| Compound | Space group | Functional | Remark | Formation energy [eV/atom] | experimental value |
|---|---|---|---|---|---|
| TiMo2RuN4 | P-3m1 | r2SCAN | - | -0.6 | - |
| Fe5Ga | C2/m | PBEsol | - | -0.1 | - |
| TaNiSi | C2/m | HSE06 | - | -0.7 | - |
| Ti2PtRuSi2 | Pmn21 | PBEsol | - | -1.0 | - |
| MgIr3 | Imm2 | MS-B86bl | - | -0.2 | - |
| BaLaRh2Ge2 | P4mm | BEEF-vdW | - | -0.7 | - |
| Na2Pd3Se4 | Fmmm | r2SCAN | - | -0.7 | - |
| TiZnRhGa | I-4m2 | SOGGA | - | -0.5 | - |
| AgInS2O8 | C2/m | optB86b-vdW | doubtful: it includes the strain energy of another functional's geometry | -1.4 | - |
| Mg2Cd4S3Se3 | Cm | HSE06 | - | -0.9 | - |
| IrCu3 | Pmm2 | HSE06 | doubtful: it includes the strain energy of another functional's geometry | 0.1 | - |
| SrAl2Y | Fm-3m | PBEsol | - | -0.2 | - |
| beta-Al2TiO5 | Cmcm | r2SCAN+D3(BJ) | - | -3.3 | formation enthalpy = -2625.5 kJ/mol (298 K) |
| Na2GeBr4 | Cmmm | LDA | - | -1.4 | - |
| LaCuAuAg | R3m | PBEsol | - | -0.3 | - |
| Sc3InYN5 | R3m | MS1 | - | -1.5 | - |
| RbLiCdF6 | P312 | HSE06 | - | -1.8 | - |
| CuBi2MnO6 | C2/m | r2SCAN | not the ground state | -1.4 | - |
| Mg3CuGa3Ge2 | P-62m | r2SCAN | - | -0.1 | - |
| W4Rh | I4/mmm | r2SCAN+SOC | - | 0.2 | - |
| HfTiZn2 | P4mm | PET-MAD-S 1.6 (machine-learned potential) | - | -0.2 | - |
| Y2Ni2Te | P-6m2 | AM05 | doubtful: it includes the strain energy of another functional's geometry | -0.8 | - |
| Cu5Al3 | Cmmm | rMS-RPBEl | doubtful: it includes the strain energy of another functional's geometry | -0.2 | - |
| Hf2ZrS5Se | Cm | rVV10 | - | -1.6 | - |
| ScNiAl2 | Cmcm | LDA | - | -0.7 | - |
| TaNi6Sn | P4/mmm | LAK | doubtful: it includes the strain energy of another functional's geometry | -0.1 | - |
| Al2HfN | Immm | WC | doubtful: it includes the strain energy of another functional's geometry | -0.7 | - |
| ZrTaTi2 | Fm-3m | SCAN | - | 0.1 | - |
| Ca2PI | R-3m | PET-OMAD-S (machine-learned potential) | - | -1.5 | - |
| Ga2Al4InP7 | Cm | PBEsol | - | -0.5 | - |
| Ti6Ga2C | P-62m | HSE06 | - | -0.5 | - |
| ordered InP0.4As0.2Sb0.4 | I-4m2 | PET-MAD-S 1.6 (machine-learned potential) | - | -0.3 | - |